Simulation summary

formula	space group	case	method	remark	result	experiment
Ga4AlP5	R3m	-	DFT-PBEsol	-	lowest optical phonon frequency at Γ (imaginary shown as negative) 58.12 cm⁻¹	-
Mo₂TiWS₈	No. 187	neutral Ar in an interstitial position, 36 atoms per supercell, pure elements as reference	rev-vdW-DF2	-	defect formation energy 1.79 eV	-
alpha-Ga2O3	R-3c	(0001) surface, 4.5 Å film	HSE06@PBE	-	theoretical minimum direct energy gap 3.923 eV	bulk Ga2O3 (corundum, R-3c): smallest direct gap = 5.32 eV
InN	F-43m	(110) surface, 16.1 Å film	PBE+rVV10L	-	ionization potential (IP) 5.16 eV	-
Ti₂ZrHfO₈	No. 1	-	DFT-PBEsol	-	volume 10.5 Å3/atom	-
příbramite (copper antimony diselenide)	No. 62	(010) face, 6.1 Å thick layer	DFT-PBE	-	E_surf 0.24 J/m2	-
Al₂VSc	No. 47	(110) face, 6.9 Å thick layer	RPBE	doubtful: it includes the strain energy of another functional's geometry	E_surf 1.26 J/m2	-
W₂GeSi	No. 187	(112̄0) face, 6.3 Å thick layer	DFT-PBEsol	-	E_vac − EF 4.46 eV	-